Calculated properties

Formula & Space group & System & Functional & Lowest optical phonon at the zone centre (negative if imaginary) [cm⁻¹] \\
\hline
Sr$_4$N$_2$HI & R-3m & with the lattice vectors of Ba$_4$N$_2$HI & PBE0+SOC & 22.18 \\
Cd3HgZn2Te6 & P3m1 & - & Stillinger-Weber (force field) & 21.80 \\
Zr5Zn & P-62m & - & MACE-MPA-0 (machine-learned potential) & 69.42 \\
NbRuCu$_4$ & F-43m & - & MACE-MPA-0 (machine-learned potential) & 95.00 \\
Ca$_2$ZnC$_3$N$_6$ & C2/m & at a pressure of 16 GPa & r²SCAN & 30.07 \\
YInO$_3$ & Pna2$_1$ & - & MACE-MPA-0 (machine-learned potential) & 83.19 \\
Co$_2$Ni$_3$Ag & P4/mmm & under biaxial strain of +0.75% in the (001) plane & r²SCAN & 86.51 \\
Pd$_2$AgAu & P2/m & - & GGA-PBEsol & 81.61 \\